Crystal, Space group, System, Theory, Average bond length from Pd to its 4 closest atoms [angstrom]
CaNiPdGeSi, Pma2, 2/2 SL, DFT (r2SCAN), 2.496
Zr4Co4NiPd, Pmmn, 2/2 SL, DFT (r2SCAN), 2.528